Computed values

At the DFT-r2SCAN level, GaAg2Mg [P4/mmm, tetragonal] shows a V_zz(Ga) of -3.81 ×10²¹ V/m², an asymmetry parameter η of the Ga EFG tensor of 0.00, a magnitude of the Ga quadrupole coupling constant of 15.7 MHz and a position of the highest-frequency peak in the gallium NQR spectrum of 7.87 MHz.